In3Pt12Nb [P4/mmm, No. 123] / DFT (r2SCAN) / Vzz(Nb) 0.09 ×10²¹ V/m² / absolute value of eQV_zz/h at the niobium nucleus 0.680 MHz / highest ν_NQR(Nb) 0.113 MHz
Y4Mg3Pt [P4/mmm] / DFT (r2SCAN) / Vzz(Pt) -12.7 ×10²¹ V/m² / EFG asymmetry parameter η at the Pt site 0.00